Calculated properties

compound  symmetry  method  result
Cs2 Ga1 O3 Rb1  #12  r2SCAN with spin–orbit coupling  hole-band spin splitting 0.00 meV; valence-band linear Rashba/Dresselhaus spin-splitting coefficient 0.00 eV Å; conduction-band spin splitting Δc 0.00 meV; spin-splitting coefficient αCB 0.00 eV Å
Ca3SiO4Br2  P-1  r2SCAN with spin–orbit coupling  hole-band spin splitting 0.00 meV; valence-band linear Rashba/Dresselhaus spin-splitting coefficient 0.00 eV Å; conduction-band spin splitting Δc 0.00 meV; spin-splitting coefficient αCB 0.00 eV Å
Br1 F2 I1 Pb2  #99  r2SCAN with spin–orbit coupling  hole-band spin splitting 86 meV; valence-band linear Rashba/Dresselhaus spin-splitting coefficient 0.48 eV Å; conduction-band spin splitting Δc 0.00 meV; spin-splitting coefficient αCB 0.13 eV Å
Cl12 Cs4 In1 Sb1  #123  r2SCAN with spin–orbit coupling  hole-band spin splitting 0.00 meV; valence-band linear Rashba/Dresselhaus spin-splitting coefficient 0.00 eV Å; conduction-band spin splitting Δc 0.00 meV; spin-splitting coefficient αCB 0.00 eV Å
Ce1 S5 Y2  #63  r2SCAN with spin–orbit coupling  hole-band spin splitting 0.00 meV; valence-band linear Rashba/Dresselhaus spin-splitting coefficient 0.00 eV Å; conduction-band spin splitting Δc 0.00 meV; spin-splitting coefficient αCB 0.00 eV Å
Li2 O6 Pa1 Ta1  #14  r2SCAN with spin–orbit coupling  hole-band spin splitting 0.00 meV; valence-band linear Rashba/Dresselhaus spin-splitting coefficient 0.00 eV Å; conduction-band spin splitting Δc 0.00 meV; spin-splitting coefficient αCB 0.00 eV Å
C6H8ClN3O5  #2  r2SCAN with spin–orbit coupling  hole-band spin splitting 0.00 meV; valence-band linear Rashba/Dresselhaus spin-splitting coefficient 0.00 eV Å; conduction-band spin splitting Δc 0.00 meV; spin-splitting coefficient αCB 0.00 eV Å
BN  P-6m2  r2SCAN with spin–orbit coupling  hole-band spin splitting 0.00 meV; conduction-band spin splitting Δc 0.00 meV
Na4SiO4 (sodium orthosilicate)  #2  r2SCAN with spin–orbit coupling  hole-band spin splitting 0.00 meV; valence-band linear Rashba/Dresselhaus spin-splitting coefficient 0.00 eV Å; conduction-band spin splitting Δc 0.00 meV; spin-splitting coefficient αCB 0.00 eV Å
Ca1 Na2 O12 P4  #125  r2SCAN with spin–orbit coupling  hole-band spin splitting 0.00 meV; valence-band linear Rashba/Dresselhaus spin-splitting coefficient 0.00 eV Å; conduction-band spin splitting Δc 0.00 meV; spin-splitting coefficient αCB 0.00 eV Å
As1 Bi1 O3  #14  r2SCAN with spin–orbit coupling  hole-band spin splitting 0.00 meV; valence-band linear Rashba/Dresselhaus spin-splitting coefficient 0.00 eV Å; conduction-band spin splitting Δc 0.00 meV; spin-splitting coefficient αCB 0.00 eV Å
Ac2O2(SO4)  C2/c  r2SCAN with spin–orbit coupling  hole-band spin splitting 0.00 meV; valence-band linear Rashba/Dresselhaus spin-splitting coefficient 0.00 eV Å; conduction-band spin splitting Δc 0.00 meV; spin-splitting coefficient αCB 0.00 eV Å
K1 La1 S1 Te1  #160  r2SCAN with spin–orbit coupling  hole-band spin splitting 0.00 meV; conduction-band spin splitting Δc 0.00 meV; spin-splitting coefficient αCB 0.08 eV Å
C11H13NO4  P-1  r2SCAN with spin–orbit coupling  hole-band spin splitting 0.00 meV; valence-band linear Rashba/Dresselhaus spin-splitting coefficient 0.00 eV Å; conduction-band spin splitting Δc 0.00 meV; spin-splitting coefficient αCB 0.00 eV Å
Pt2SnSe6  C2/m  r2SCAN with spin–orbit coupling  hole-band spin splitting 0.00 meV; valence-band linear Rashba/Dresselhaus spin-splitting coefficient 0.00 eV Å; conduction-band spin splitting Δc 0.00 meV; spin-splitting coefficient αCB 0.00 eV Å
SiAs2 (silicon diarsenide)  #12  r2SCAN with spin–orbit coupling  hole-band spin splitting 0.00 meV; valence-band linear Rashba/Dresselhaus spin-splitting coefficient 0.00 eV Å; conduction-band spin splitting Δc 0.00 meV; spin-splitting coefficient αCB 0.00 eV Å
Cs4Be3O5  C2/c  r2SCAN with spin–orbit coupling  hole-band spin splitting 0.00 meV; valence-band linear Rashba/Dresselhaus spin-splitting coefficient 0.00 eV Å; conduction-band spin splitting Δc 0.00 meV; spin-splitting coefficient αCB 0.00 eV Å
C7H3AgN2O6  #14  r2SCAN with spin–orbit coupling  hole-band spin splitting 0.00 meV; valence-band linear Rashba/Dresselhaus spin-splitting coefficient 0.00 eV Å; conduction-band spin splitting Δc 0.00 meV; spin-splitting coefficient αCB 0.00 eV Å
Ag2 Br1 Cl2 Li1  #36  r2SCAN with spin–orbit coupling  hole-band spin splitting 65 meV; conduction-band spin splitting Δc 0.00 meV; spin-splitting coefficient αCB 0.07 eV Å
Si2TeSe3  Cm  r2SCAN with spin–orbit coupling  hole-band spin splitting 1 meV; conduction-band spin splitting Δc 1 meV
pyrochlore yttrium dititanate  #227  r2SCAN with spin–orbit coupling  hole-band spin splitting 0.00 meV; valence-band linear Rashba/Dresselhaus spin-splitting coefficient 0.00 eV Å; conduction-band spin splitting Δc 0.00 meV; spin-splitting coefficient αCB 0.00 eV Å
Au1 Bi1 O3  #62  r2SCAN with spin–orbit coupling  hole-band spin splitting 0.00 meV; valence-band linear Rashba/Dresselhaus spin-splitting coefficient 0.00 eV Å; conduction-band spin splitting Δc 0.00 meV; spin-splitting coefficient αCB 0.00 eV Å
Ag8 S6 Si1  #31  r2SCAN with spin–orbit coupling  hole-band spin splitting 74 meV; conduction-band spin splitting Δc 0.00 meV
NASICON-type Na4Zr2Si3O12  -  r2SCAN with spin–orbit coupling  hole-band spin splitting 0.00 meV; valence-band linear Rashba/Dresselhaus spin-splitting coefficient 0.00 eV Å; conduction-band spin splitting Δc 0.00 meV; spin-splitting coefficient αCB 0.00 eV Å
Hf2 N2 O1  #15  r2SCAN with spin–orbit coupling  hole-band spin splitting 0.00 meV; valence-band linear Rashba/Dresselhaus spin-splitting coefficient 0.00 eV Å; conduction-band spin splitting Δc 0.00 meV; spin-splitting coefficient αCB 0.00 eV Å
Bi2 Br6 Cl3 Cs3  #164  r2SCAN with spin–orbit coupling  hole-band spin splitting 0.00 meV; valence-band linear Rashba/Dresselhaus spin-splitting coefficient 0.00 eV Å; conduction-band spin splitting Δc 0.00 meV; spin-splitting coefficient αCB 0.00 eV Å
monoclinic Nb12WO33  -  r2SCAN with spin–orbit coupling  hole-band spin splitting 2 meV; conduction-band spin splitting Δc 0.00 meV
CdAt2  R-3m  r2SCAN with spin–orbit coupling  hole-band spin splitting 0.00 meV; valence-band linear Rashba/Dresselhaus spin-splitting coefficient 0.00 eV Å; conduction-band spin splitting Δc 0.00 meV; spin-splitting coefficient αCB 0.00 eV Å
Ca4 O20 Si4 Sn3 Ti1  #2  r2SCAN with spin–orbit coupling  hole-band spin splitting 0.00 meV; valence-band linear Rashba/Dresselhaus spin-splitting coefficient 0.00 eV Å; conduction-band spin splitting Δc 0.00 meV; spin-splitting coefficient αCB 0.00 eV Å
C13H24N2O  #13  r2SCAN with spin–orbit coupling  hole-band spin splitting 0.00 meV; valence-band linear Rashba/Dresselhaus spin-splitting coefficient 0.00 eV Å; conduction-band spin splitting Δc 0.00 meV; spin-splitting coefficient αCB 0.00 eV Å
In1 Sc1 Se5 Sr2  #36  r2SCAN with spin–orbit coupling  hole-band spin splitting 18 meV; valence-band linear Rashba/Dresselhaus spin-splitting coefficient 0.36 eV Å; conduction-band spin splitting Δc 0.00 meV
K2 Pd1 Se1 Te1  #44  r2SCAN with spin–orbit coupling  hole-band spin splitting 120 meV; valence-band linear Rashba/Dresselhaus spin-splitting coefficient 0.58 eV Å; conduction-band spin splitting Δc 58 meV